Computed values

| formula | case | method | remark | result |
|---|---|---|---|---|
| reaction [Zn(H2O)6]²⁺ + C2H2O2S²⁻ ⇌ [Zn(C2H2O2S)(H2O)4] + 2 H2O in aqueous solution | ligand, in any protonation state: thioglycolate | r²SCAN-D4/SMD//B3LYP-D4 with 12 explicit outer waters | the same calculation in ωB97M-V/SMD missed its lab check; the method's mean absolute error on like measurements is 1.9 log units | binding constant expressed as log10 K at 25 °C 10.2 |
| conversion of aqueous [Sc(HO2)2(H2O)4]⁺ and HO2⁻ into dissolved [Sc(HO2)3(H2O)3] plus H2O | ligand, in any protonation state: peroxide | r²SCAN-D4/SMD//B3LYP-D4 with 12 explicit outer waters | the same calculation in ωB97M-V/SMD missed its lab check; the method's mean absolute error on like measurements is 1.9 log units | binding constant expressed as log10 K at 25 °C 2.4 |
| reaction [Cu(C2H3N3)(OH)] + C2H2N3⁻ ⇌ [Cu(C2H2N3)2]⁻ + H2O in aqueous solution | ligand, in any protonation state: 1,2,4-triazole | ωB97M-V/C-PCM//B3LYP-D4 with no outer waters | the same calculation in ωB97M-V/SMD missed its lab check | binding constant expressed as log10 K at 25 °C 12.0 |
| [Ru(NH3)(H2O)5]^3+ + NH3 <=> [Ru(NH3)2(H2O)4]^3+ + H2O (aqueous) | - | ωB97M-V/SMD//B3LYP-D4 with 12 explicit outer waters | this method missed its lab check; the method's mean absolute error on like measurements is 1.8 log units | binding constant expressed as log10 K at 25 °C 7.6; ΔG°_rxn(25 °C) -43.7 kJ mol⁻¹ |
| aqueous equilibrium [In(H2O)6]³⁺ + CN⁻ ⇌ [In(CN)(H2O)6]²⁺ | ligand, in any protonation state: cyanide | ωB97M-V/C-PCM//B3LYP-D4 with no outer waters | the same calculation in ωB97M-V/SMD missed its lab check | binding constant expressed as log10 K at 25 °C 18.1 |
| aqueous equilibrium [Zn(SO4)(H2O)5] + SO4²⁻ ⇌ [Zn(SO4)2(H2O)4]²⁻ + H2O | ligand, in any protonation state: sulfate | r²SCAN-D4/SMD//B3LYP-D4 with 12 explicit outer waters | the same calculation in ωB97M-V/SMD missed its lab check; the method's mean absolute error on like measurements is 1.9 log units | binding constant expressed as log10 K at 25 °C 1.3 |
| conversion of aqueous [Mg(H2O)6]²⁺ to [Mg(HO2)(H2O)5]⁺ by uptake of HO2⁻ and loss of H2O | ligand, in any protonation state: peroxide | r²SCAN-D4/SMD//B3LYP-D4 with no outer waters | the same calculation in ωB97M-V/SMD missed its lab check; the method's mean absolute error on like measurements is 8.8 log units | binding constant expressed as log10 K at 25 °C 7.9 |
| formation of [Sr(C5H7O2)(H2O)6]⁺ from [Sr(H2O)9]²⁺ and C5H7O2⁻ with release of 3 H2O in aqueous solution | ligand, in any protonation state: acetylacetonate | ωB97M-V/SMD//B3LYP-D4 with 12 explicit outer waters | this method missed its lab check; the method's mean absolute error on like measurements is 1.8 log units | binding constant expressed as log10 K at 25 °C 4.0; ΔG°_rxn(25 °C) -22.8 kJ mol⁻¹ |